formula, functional, remark, result
Ta2GaC (0001)/InS (101) stack, r2SCAN+rVV10, this method failed a lab check: work of separation, interface separation energy 3.17 J m⁻²
"hexagonal GaN (11-20)/cubic ZnS (110) stack, lattice match 2", r2SCAN+rVV10, -, interface separation energy 0.699 J m⁻²; shortest interatomic distance across the interface 1.98 Å; interfacial dipole shift -0.649 eV
ZnTe (110)/rhombohedral Al2O3 (0001) stack, r2SCAN+rVV10, -, interface separation energy 0.519 J m⁻²; shortest interatomic distance across the interface 1.94 Å; interfacial dipole shift 0.353 eV
TbAs (100)/PaAs (100) stack, r2SCAN+rVV10, -, interface separation energy 2.20 J m⁻²; shortest interatomic distance across the interface 2.88 Å; junction contact potential 0.674 eV